[r2SCAN+rVV10] CsPd2S3 (0001) [R-3m]: surface energy = 0.25 J/m2
[r²SCAN] CdInLiSe4Sr [I-4]: ρ = 4.90 g cm⁻³, decomposition energy (negative if stable) = 67 meV atom⁻¹, energy of cohesion = 3.36 eV atom⁻¹
[r²SCAN] Rh2TiSn [P4/mmm]: ρ = 9.83 g cm⁻³, decomposition energy (negative if stable) = 162 meV atom⁻¹, energy of cohesion = 5.33 eV atom⁻¹, total DOS at the Fermi energy = 0.97 per eV per atom
[r²SCAN] O12Sc7V (111) [C2/c] (remark: on (111), next to O and V): EFS(H2 dissociation, adjacent fragments, r²SCAN) = 0.75 eV